Within r2SCAN, a neutral Au vacancy in AuAl [P21/m] (site 2e at 0.19 0.25 0.51, Au-rich) is found to have a defect formation energy of 1.36 eV. Within r²SCAN+rVV10, $\mathrm{v_{Se}}^{0}$ in Mo$_{2}$SeS$_{3}$ [P3m1] (Se-rich) is found to have a defect formation energy of 2.55 eV. A neutral Cu vacancy in Y2Pd2Cu15 [R-3m] (site 18f at 0.3 0 0, Cu-rich) was studied in r2SCAN, where its defect formation energy equals 0.94 eV. $\mathrm{v_{Cu}}^{0}$ in CuLa$_{3}$O$_{6}$ [P2/m] (Cu-rich) was studied in r2SCAN, where its defect formation energy equals 4.35 eV. A neutral Ru vacancy in LaRu4B4 [P42/n] (Ru-rich) was studied in r2SCAN, where its defect formation energy equals 2.72 eV. Within r2SCAN, $\mathrm{v_{Al}}^{0}$ in Al$_{4}$Ca [I4/mmm] (Wyckoff position 4e at (0, 0, 0.39), Al-rich limit) is found to have a defect formation energy of 0.59 eV. $\mathrm{v_{Cr}}^{0}$ in CrLaGe$_{3}$ [P6$_{3}$/mmc] (Cr-rich) was studied in r2SCAN, where its defect formation energy equals 0.65 eV. Within r2SCAN, $\mathrm{v_{Se}}^{0}$ in chalcopyrite silver aluminum selenide [I-42d] (Se-rich) is found to have a defect formation energy of 2.94 eV. A neutral As vacancy in TiCoAs [Pnma] (As-rich) was studied in r2SCAN, where its defect formation energy equals 4.02 eV. Within r2SCAN, a neutral O vacancy in KNOF2 [Pnma] (O-rich) is found to have a defect formation energy of 4.07 eV. A neutral Te vacancy in MoTe2 [P21/m] (site 2e at 0.56 0.25 0.4, Te-rich) was studied in r²SCAN+rVV10, where its defect formation energy equals 1.95 eV. Within r2SCAN, $\mathrm{v_{Ru}}^{0}$ in Ru$_{3}$Co [P-6m2] (2h site at (1/3, 2/3, 0.25), Ru-rich conditions) is found to have a defect formation energy of 2.41 eV. A neutral Zn vacancy in Zn2Ge3O8 [P4332] (Zn-rich) was studied in r2SCAN, where its defect formation energy equals 7.33 eV. Within r2SCAN, $\mathrm{v_{La}}^{0}$ in Al$_{4}$La [I4/mmm] (La-rich) is found to have a defect formation energy of 3.24 eV. Within r²SCAN+rVV10, $\mathrm{v_{Sn}}^{0}$ in Sn$_{2}$Cd$_{2}$SbAs$_{3}$ [C2] (Sn-rich) (remark: ends as Sb on Sn's site beside a vacancy of Sb) is found to have a defect formation energy of 1.46 eV. Within r2SCAN, $\mathrm{v_{Fe}}^{0}$ in D019 GaFe$_{3}$ (Fe-rich) is found to have a defect formation energy of 1.36 eV. Within r²SCAN+rVV10, $\mathrm{v_{Na}}^{0}$ in SmNaTe$_{2}$ [R-3m] (Na-rich) is found to have a defect formation energy of 2.88 eV. A neutral Rh vacancy in Er2RhSi3 [P63/mmc] (Rh-rich) was studied in r2SCAN, where its defect formation energy equals 2.83 eV. $\mathrm{v_{O}}^{0}$ in Y$_{2}$CoS$_{2}$O$_{14}$Te$_{2}$ [P-1] (2i site at (0.13, 0.77, 0.93), O-rich conditions) was studied in r²SCAN+U, where its defect formation energy equals 3.02 eV. $\mathrm{v_{Sc}}^{0}$ in RuScSi [P-62m] (Sc-rich) was studied in r2SCAN, where its defect formation energy equals 3.78 eV. Within r2SCAN, $\mathrm{v_{B}}^{0}$ in Ni$_{21}$Ge$_{2}$B$_{6}$ [Fm-3m] (B-rich) is found to have a defect formation energy of 1.85 eV. A neutral As vacancy in AsPO5 [P212121] (As-rich) was studied in r2SCAN, where its defect formation energy equals 10.44 eV. Within r2SCAN, a neutral Ge vacancy in MgMnGe [P4/nmm] (Ge-rich) is found to have a defect formation energy of 2.30 eV. Within r2SCAN, $\mathrm{v_{N}}^{0}$ in Sr$_{3}$P$_{3}$N$_{7}$ [P2/c] (4g site at (0.33, 0.01, 0.1), under N-rich conditions) is found to have a defect formation energy of 3.75 eV.